{"compound": "monoclinic SnGeS2", "space_group": "Pm, #6", "method": "DFT-PBEsol", "mean electron effective mass [electron masses]": 0.20}